compound & system & theory & remark & decadic logarithm of k∞ in s⁻¹ at a temperature of 200 °C & decadic logarithm of k∞ in s⁻¹ at a temperature of 300 °C & decadic logarithm of k∞ in s⁻¹ at a temperature of 400 °C \\
\hline
the gas-phase reaction Hf(vinyl)(OMe)3 → HfH(OMe)3 + C2H2 & - & transition-state theory on ωB97M(2)//PBE0-D3(BJ) & not checked against measurements & -9.3 & -5.3 & -2.5 \\
the gas-phase reaction Li(NEt2) → LiH + EtN=CHMe & - & transition-state theory on ωB97M(2)//PBE0-D3(BJ) & not checked against measurements; the saddle lies below the separated products & 2.8 & 5.4 & 6.7 \\
gas-phase reaction SbH2(iBu) → SbH + isobutane & - & transition-state theory on PBE0-D3(BJ) & not checked against measurements; the products need a change of spin & -6.0 & -2.6 & -0.2 \\
gas-phase reaction As(vinyl)3 → AsH(vinyl)2 + C2H2 & - & transition-state theory on PBE0-D3(BJ) & not checked against measurements & -24.1 & -17.6 & -13.1 \\
gas-phase reaction Ta(OMe)5 → TaH(OMe)4 + HCHO & - & transition-state theory on r2SCAN-D4//PBE0-D3(BJ) & not checked against measurements; the saddle lies below the separated products & -9.4 & -5.4 & -2.6 \\
the gas-phase reaction SeH(NiPr2) → SeH(NHiPr) + propene & - & transition-state theory on ωB97M(2)//PBE0-D3(BJ) & not checked against measurements & -16.5 & -11.2 & -7.5 \\
gas-phase reaction TiH(NEt2)3 → Ti(NEt2)2 + HNEt2 & - & transition-state theory on ωB97M-V//PBE0-D3(BJ) & not checked against measurements; the saddle lies below the separated products; unsure, as CCSD(T) disagrees; the program warned about an electronic state; the products need a change of spin & -9.0 & -5.0 & -2.2 \\
gas-phase reaction Ta(NtBu)(OiPr)3 → Ta(NtBu)H(OiPr)2 + Me2CO & - & transition-state theory on r2SCAN-D4//PBE0-D3(BJ) & not checked against measurements; the saddle lies below the separated products & -6.8 & -3.2 & -0.6 \\
gas-phase reaction GeH3(hmds) → GeH2 + SiMe3(NHSiMe3) & hmds: bis(trimethylsilyl)amido & transition-state theory on CCSD(T)//PBE0-D3(BJ) & not checked against measurements & -11.8 & -7.4 & -4.3 \\
gas-phase reaction GaH2Br → GaH + HBr & - & transition-state theory on r2SCAN-D4//PBE0-D3(BJ) & not checked against measurements; the saddle lies below the separated products & -7.7 & -3.9 & -1.2 \\
gas-phase reaction BMe2(tBu) → BHMe2 + Me2C=CH2 & - & transition-state theory on ωB97M-V//PBE0-D3(BJ) & not checked against measurements & -3.5 & -0.8 & 1.1 \\
gas-phase reaction Zr(NMe2)3(NiPr2) → ZrH(NMe2)3 + iPrN=CMe2 & - & transition-state theory on PBE0-D3(BJ) & not checked against measurements; the saddle lies below the separated products & -4.8 & -1.6 & 0.6 \\
gas-phase reaction Mo(OMe)6 → MoH(OMe)5 + HCHO & - & transition-state theory on PBE0-D3(BJ) & not checked against measurements & -10.1 & -6.0 & -3.1 \\
gas-phase reaction PH2(OMe) → PH3 + HCHO & - & transition-state theory on CCSD(T)//PBE0-D3(BJ) & not checked against measurements & -21.5 & -15.5 & -11.2 \\
gas-phase reaction Si(NEt2)(OMe)3 → SiH(OMe)3 + EtN=CHMe & - & transition-state theory on ωB97M(2)//PBE0-D3(BJ) & not checked against measurements & -21.5 & -15.5 & -11.2 \\
gas-phase reaction Ca(OtBu)2 → Ca(OH)(OtBu) + Me2C=CH2 & - & transition-state theory on r2SCAN-D4//PBE0-D3(BJ) & not checked against measurements & -15.0 & -10.0 & -6.5 \\